[GW (G0W0 from PBEsol)] Al4Te2SeS (P3m1): calculated band gap Eg = 1.55 eV